First-principles data

GGA-PBEsol gives Cs2Pb2Br3I3 in #47 (external pressure of 0.5 GPa) a maximum distance from Cs to its first-shell neighbors of 4.426 Å and a dilatation ΔV/V of -2.460 %.

GGA-PBEsol predicts that CsNbWO6 in #74 ((100) biaxial strain, ε = +1.5%) (remark: doubtful) has a maximum distance from Cs to its first-shell neighbors of 3.802 Å.

r²SCAN gives CsCu2Br3 in #63 (+0.5% strain applied along the [010] axis) a maximum distance from Cs to its first-shell neighbors of 3.844 Å and a mean transverse normal strain of -0.123 %.

GGA-PBE predicts that Cs2Sn2Br3I3 in Pmmm has a maximum distance from Cs to its first-shell neighbors of 4.509 Å.

GGA-PBEsol predicts that Cs2PbO3 in #36 (external pressure of 1 GPa) has a maximum distance from Cs to its first-shell neighbors of 3.252 Å and a dilatation ΔV/V of -2.270 %.

GGA-PBE predicts that CsPd2F5 in #74 ((001) biaxial strain, ε = +1.5%) has a maximum distance from Cs to its first-shell neighbors of 3.325 Å and a strain perpendicular to the (001) plane of -1.487 %.

GGA-PBEsol gives Cs2PNO6 in #6 ((100) biaxial strain, ε = -2%) a maximum distance from Cs to its first-shell neighbors of 3.640 Å and a strain perpendicular to the (100) plane of 2.449 %.

GGA-PBE predicts that CsO in #71 has a maximum distance from Cs to its first-shell neighbors of 3.200 Å.

GGA-PBEsol predicts that Cs2HgS2 in #55 ((010) biaxial strain, ε = +2.4%) has a maximum distance from Cs to its first-shell neighbors of 4.632 Å and a strain perpendicular to the (010) plane of -2.061 %.

r²SCAN gives CsCu2I3 in #63 ((010) biaxial strain, ε = +1.5%) a maximum distance from Cs to its first-shell neighbors of 4.124 Å.

GGA-PBEsol predicts that CsSnBr2I in #38 (+2% strain applied along the [001] axis) has a maximum distance from Cs to its first-shell neighbors of 4.238 Å and a mean transverse normal strain of -0.655 %.

r²SCAN predicts that CsO3Cl in #62 has a maximum distance from Cs to its first-shell neighbors of 3.314 Å.

GGA-PBEsol gives CsCdI2Br in #47 a maximum distance from Cs to its first-shell neighbors of 4.825 Å.

GGA-PBE gives Cs2SnBr2I4 in Imm2 a maximum distance from Cs to its first-shell neighbors of 4.234 Å.

GGA-PBEsol predicts that CsCNS in #62 ((001) biaxial strain, ε = -1%) has a maximum distance from Cs to its first-shell neighbors of 3.324 Å and a strain perpendicular to the (001) plane of 0.751 %.

GGA-PBE gives CsSrBr3 in #62 ((001) biaxial strain, ε = +2%) a maximum distance from Cs to its first-shell neighbors of 4.135 Å and a strain perpendicular to the (001) plane of -2.374 %.